{"formula": "Ag2HgSiTeSe3", "sg": "Cm", "xc": "r²SCAN with spin–orbit coupling", "spin-orbit-induced spin splitting in the valence band [meV]": 38, "conduction-electron spin splitting [meV]": 10, "conduction-band spin-splitting coefficient α [eV Å]": 0.74}
{"formula": "Tl2RhF5", "sg": "C2/c", "xc": "r²SCAN with spin–orbit coupling", "spin-orbit-induced spin splitting in the valence band [meV]": 0.00, "α (VB spin splitting) [eV Å]": 0.00, "conduction-electron spin splitting [meV]": 0.00, "conduction-band spin-splitting coefficient α [eV Å]": 0.00}
{"formula": "C₁₆H₁₉NO₂", "sg": "P2₁", "xc": "r²SCAN with spin–orbit coupling", "spin-orbit-induced spin splitting in the valence band [meV]": 0.00, "conduction-electron spin splitting [meV]": 0.00}
{"formula": "AgNa₂PaSe₄", "sg": "P2/m", "xc": "r²SCAN with spin–orbit coupling", "spin-orbit-induced spin splitting in the valence band [meV]": 0.00, "α (VB spin splitting) [eV Å]": 0.00, "conduction-electron spin splitting [meV]": 0.00, "conduction-band spin-splitting coefficient α [eV Å]": 0.00}
{"formula": "Br₂Te₂Zr", "sg": "C2/m", "xc": "r²SCAN with spin–orbit coupling", "spin-orbit-induced spin splitting in the valence band [meV]": 0.00, "α (VB spin splitting) [eV Å]": 0.00, "conduction-electron spin splitting [meV]": 0.00, "conduction-band spin-splitting coefficient α [eV Å]": 0.00}
{"formula": "LiPSe2", "sg": "Cc", "xc": "r²SCAN with spin–orbit coupling", "spin-orbit-induced spin splitting in the valence band [meV]": 27, "conduction-electron spin splitting [meV]": 16}
{"formula": "AgAs₂Br", "sg": "P3m1", "xc": "r²SCAN with spin–orbit coupling", "spin-orbit-induced spin splitting in the valence band [meV]": 15, "conduction-electron spin splitting [meV]": 23}
{"formula": "Nb₂O₉Ra₃Zn", "sg": "P-3m1", "xc": "r²SCAN with spin–orbit coupling", "spin-orbit-induced spin splitting in the valence band [meV]": 0.00, "α (VB spin splitting) [eV Å]": 0.00, "conduction-electron spin splitting [meV]": 0.00, "conduction-band spin-splitting coefficient α [eV Å]": 0.00}
{"formula": "Ba4Ag4Si2Te9", "sg": "Pbam", "xc": "r²SCAN with spin–orbit coupling", "spin-orbit-induced spin splitting in the valence band [meV]": 0.00, "α (VB spin splitting) [eV Å]": 0.00, "conduction-electron spin splitting [meV]": 0.00, "conduction-band spin-splitting coefficient α [eV Å]": 0.00}
{"formula": "B₆GaO₁₂PZn₃", "sg": "R3m", "xc": "r²SCAN with spin–orbit coupling", "spin-orbit-induced spin splitting in the valence band [meV]": 0.00, "conduction-electron spin splitting [meV]": 0.00}
{"formula": "Bi₂OS₂", "sg": "P4/nmm", "xc": "r²SCAN with spin–orbit coupling", "spin-orbit-induced spin splitting in the valence band [meV]": 0.00, "α (VB spin splitting) [eV Å]": 0.00, "conduction-electron spin splitting [meV]": 0.00, "conduction-band spin-splitting coefficient α [eV Å]": 0.00}
{"formula": "As₂Ba₂S₅", "sg": "Pca2₁", "xc": "r²SCAN with spin–orbit coupling", "spin-orbit-induced spin splitting in the valence band [meV]": 0.00, "conduction-electron spin splitting [meV]": 0.00}
{"formula": "rubidium tetratitanate", "sg": "C2/m", "xc": "r²SCAN with spin–orbit coupling", "spin-orbit-induced spin splitting in the valence band [meV]": 0.00, "α (VB spin splitting) [eV Å]": 0.00, "conduction-electron spin splitting [meV]": 0.00, "conduction-band spin-splitting coefficient α [eV Å]": 0.00}
{"formula": "CdCe₂N₂Te₂", "sg": "P4₂/nmc", "xc": "r²SCAN with spin–orbit coupling", "spin-orbit-induced spin splitting in the valence band [meV]": 0.00, "α (VB spin splitting) [eV Å]": 0.00, "conduction-electron spin splitting [meV]": 0.00, "conduction-band spin-splitting coefficient α [eV Å]": 0.00}
{"formula": "C7H8O2S2", "sg": "P21/c", "xc": "r²SCAN with spin–orbit coupling", "spin-orbit-induced spin splitting in the valence band [meV]": 0.00, "α (VB spin splitting) [eV Å]": 0.00, "conduction-electron spin splitting [meV]": 0.00, "conduction-band spin-splitting coefficient α [eV Å]": 0.00}
{"formula": "ordered K₀.₅Li₀.₅BeCl₃", "sg": "R-3", "xc": "r²SCAN with spin–orbit coupling", "spin-orbit-induced spin splitting in the valence band [meV]": 0.00, "α (VB spin splitting) [eV Å]": 0.00, "conduction-electron spin splitting [meV]": 0.00, "conduction-band spin-splitting coefficient α [eV Å]": 0.00}
{"formula": "Lu(HSeO₃)(SeO₃)·2H₂O", "sg": "P2₁2₁2₁", "xc": "r²SCAN with spin–orbit coupling", "spin-orbit-induced spin splitting in the valence band [meV]": 2, "conduction-electron spin splitting [meV]": 8}
{"formula": "C12H17OP", "sg": "P21", "xc": "r²SCAN with spin–orbit coupling", "spin-orbit-induced spin splitting in the valence band [meV]": 0.00, "conduction-electron spin splitting [meV]": 0.00}
{"formula": "C8H24Cl2N4", "sg": "P21/c", "xc": "r²SCAN with spin–orbit coupling", "spin-orbit-induced spin splitting in the valence band [meV]": 0.00, "α (VB spin splitting) [eV Å]": 0.00, "conduction-electron spin splitting [meV]": 0.00, "conduction-band spin-splitting coefficient α [eV Å]": 0.00}
{"formula": "KO₁₂P₃Zn₄", "sg": "Pccn", "xc": "r²SCAN with spin–orbit coupling", "spin-orbit-induced spin splitting in the valence band [meV]": 0.00, "α (VB spin splitting) [eV Å]": 0.00, "conduction-electron spin splitting [meV]": 0.00, "conduction-band spin-splitting coefficient α [eV Å]": 0.00}
{"formula": "La5O2NS4", "sg": "C2/m", "xc": "r²SCAN with spin–orbit coupling", "spin-orbit-induced spin splitting in the valence band [meV]": 0.00, "α (VB spin splitting) [eV Å]": 0.00, "conduction-electron spin splitting [meV]": 0.00, "conduction-band spin-splitting coefficient α [eV Å]": 0.00}
{"formula": "C₁₂H₁₀Br₂N₂Zn", "sg": "P-1", "xc": "r²SCAN with spin–orbit coupling", "spin-orbit-induced spin splitting in the valence band [meV]": 0.00, "α (VB spin splitting) [eV Å]": 0.00, "conduction-electron spin splitting [meV]": 0.00, "conduction-band spin-splitting coefficient α [eV Å]": 0.00}
{"formula": "Br₄KTl₃", "sg": "Cmmm", "xc": "r²SCAN with spin–orbit coupling", "spin-orbit-induced spin splitting in the valence band [meV]": 0.00, "α (VB spin splitting) [eV Å]": 0.00, "conduction-electron spin splitting [meV]": 0.00, "conduction-band spin-splitting coefficient α [eV Å]": 0.00}
{"formula": "C₁₄H₁₀ClNO₂", "sg": "Cc", "xc": "r²SCAN with spin–orbit coupling", "spin-orbit-induced spin splitting in the valence band [meV]": 0.00, "conduction-electron spin splitting [meV]": 0.00}